Computed values

r2SCAN+D3(BJ) predicts that monoclinic Hf$_2$TiS$_2$Se$_4$ [C2/m] has a mean atomic volume of 23.2 A^3/atom.

HSE06 hybrid DFT predicts that monoclinic SrPb$_2$SnTe$_4$ [P2/m] (remark: doubtful) has a direction-averaged hole mass m$_h$ (harmonic mean) of 0.106 m0.

HSE06 hybrid DFT gives trigonal InGa$_2$Al$_3$As$_6$ [P3m1] a calculated band gap of 1.22 eV.

r2SCAN meta-GGA gives cubic Cs$_2$LiTlCl$_6$ [Fm$\bar{3}$m] (under biaxial strain of +1.5% in the (001) plane, other dimensions fixed) (remark: without LO-TO splitting) a highest Γ-point phonon frequency of 255 1/cm.